Simulation summary

- rearranged form of amorphous InGaZnO4 with OH, then modified (added HCl: 5.2 per nm²), recoil ejection of ZnCl from the surface, kick along the outward normal to the group ZnCl as a whole, which has 1 Zn-O and 2 Zn-Cl bonds to the surface and whose Zn lies 1.47 Å below the highest atom, 1.16 nm² cell at 0 K, one trajectory after a recoil of 4.243 eV, the departing fragment being the kicked atoms with any ligands that hung on them, less any that have broken away: r²SCAN molecular dynamics (remark: a learned potential made the glass) rise of the departing fragment (at 19.3 fs) 0.53 Å, rise of the departing fragment (at 40.3 fs) 1.03 Å, rise of the departing fragment (at 65.8 fs) 1.50 Å, rise of the departing fragment (at 106.3 fs) 2.02 Å, rise of the departing fragment (at 154.3 fs) 2.51 Å, rise of the departing fragment (at 223.3 fs) 3.00 Å
- reconstructed a-SiO2 surface with F, recoil ejection of SiF from the surface, kick along the outward normal to the group SiF as a whole, which has 3 Si-O bonds to the surface and whose Si lies 1.22 Å below the highest atom, 1.45 nm² cell at 0 K, one trajectory after a recoil of 23.14 eV, the departing fragment being the kicked atoms with any ligands that hung on them, less any that have broken away: r²SCAN molecular dynamics (remark: a learned potential made the glass) rise of the departing fragment (at 5.57 fs) 0.53 Å, rise of the departing fragment (at 11.29 fs) 1.02 Å, rise of the departing fragment (at 18.46 fs) 1.53 Å, rise of the departing fragment (at 26.48 fs) 2.01 Å, rise of the departing fragment (at 37.3 fs) 2.53 Å, rise of the departing fragment (at 50.9 fs) 3.02 Å
- amorphous HfO2 with 6.7 OH per nm², then modified (added HCl: 5.0 per nm²), recoil ejection of HfCl2 from the surface, kick along the outward normal to the group HfCl2 as a whole, which has 4 Hf-O and 1 Hf-Cl bonds to the surface and whose Hf lies 1.85 Å below the highest atom, 1.19 nm² cell at 0 K, one trajectory after a recoil of 7.127 eV, the departing fragment being the kicked atoms with any ligands that hung on them, less any that have broken away: r²SCAN molecular dynamics (remark: may be off, as the trajectory didn't conserve energy well; a learned potential made the glass) rise of the departing fragment (at 23.8 fs) 0.53 Å, rise of the departing fragment (at 52.3 fs) 1.02 Å, rise of the departing fragment (at 94.3 fs) 1.51 Å, rise of the departing fragment (at 158.8 fs) 2.01 Å, rise of the departing fragment (at 229.3 fs) 2.51 Å, rise of the departing fragment (at 307.3 fs) 3.01 Å